Simulation summary

At the PET-OMAD-S+D3(BJ) (machine-learned potential) level, a two-dimensional crystal of arsenic triselenide (space group C2/m, #12) (2-layer) shows a cleaving energy of 0.8 J m-2.

According to PBE+D3(BJ), a two-dimensional crystal of CdTeMoO₆ (space group P-42₁m, #113) (1-layer) has a cleaving energy of 0.5 J m-2.

At the PBE+D3(BJ) level, a sheet of Sn3SSe5 (space group R3) (2 layers) shows a cleaving energy of 0.4 J m-2.

According to rVV10, a two-dimensional crystal of TiSTe (space group P3m1, #156) (4-layer) has a cleaving energy of 0.4 J m-2.

At the PET-MAD-S 1.6+D3(BJ) (machine-learned potential) level, a sheet of WMoS4 (space group C2/m) (2 layers) shows a cleaving energy of 0.5 J m-2.

According to vdW-DF2, a two-dimensional crystal of lead(II) oxide (space group Pmn2₁, #31) (2-layer) has a cleaving energy of 0.3 J m-2.

At the SevenNet-0+D3(BJ) (machine-learned potential) level, a two-dimensional crystal of Mo₂S₂SeTe (space group Pm, #6) (1-layer) shows a cleaving energy of 0.5 J m-2.

According to PBE+D3(BJ), a sheet of MoSSe (space group P3m1) (4 layers) has a cleaving energy of 0.6 J m-2.

According to r²SCAN+D3(BJ), a sheet of MoSTe (space group R3m) (1 layer) has a cleaving energy of 0.5 J m-2.

At the PBE+D3(BJ) level, a sheet of 2H-PbI2 (space group P-3m1) (2 layers) shows a cleaving energy of 0.2 J m-2.

According to optB88-vdW, a two-dimensional crystal of ZnPTe₃ (space group C2/m, #12) (2-layer) has a cleaving energy of 0.3 J m-2.

At the PBE+D3(BJ) level, a two-dimensional crystal of LuNbSe₆ (space group Pm, #6) (2-layer) (remark: doubtful) shows a cleaving energy of 0.5 J m-2.

At the LDA level, a two-dimensional crystal of germanium monosulfide (space group R3m, #160) (3-layer) shows a cleaving energy of 1.3 J m-2.

According to LDA, a two-dimensional crystal of zirconium ditelluride (space group P-3m1, #164) (1-layer) has a cleaving energy of 0.3 J m-2.

At the PBE+D3(BJ) level, a sheet of CaCdBr4 (space group P2/m) (1 layer) shows a cleaving energy of 0.2 J m-2.

At the rVV10 level, a two-dimensional crystal of lead bromide (space group R-3m, #166) (3-layer) shows a cleaving energy of 0.2 J m-2.